Simulation summary

Q: What does TM give for neutral He in an interstitial position (He_i) in CrMnSb2O8 in #65 (relative to the pure elements, supercell of 24 atoms) (remark: not the ground state; doubtful: it includes the strain energy of another functional's geometry)?
A: The ΔEf is 1.4 eV.

Q: What does PBEsol+DMFT give for a Cr-on-Zn substitution (CrZn) in ZnTa2O6 (zinc tantalate) in #136 (substitution level 1/4)?
A: The largest persistent d-electron local moment in the paramagnet is 3.638 μB and the largest instantaneous d-shell magnetic moment is 3.731 μB.

Q: What does PBEsol+D3(BJ) give for the (001) face of Ba2PbF6 in #71 (t_film = 6.4 Å) (remark: doubtful: it includes the strain energy of another functional's geometry)?
A: The surface energy per unit area is 0.6 J m-2.

Task: estimate the OFR2 result for a neutral vacant Y site (VY) (next to 3 Ca, 12 Mg and 1 Y) in CaMg8Y3 in #156 (relative to the pure elements, supercell of 36 atoms) (remark: doubtful: it includes the strain energy of another functional's geometry).
Answer: ΔEf 1.6 eV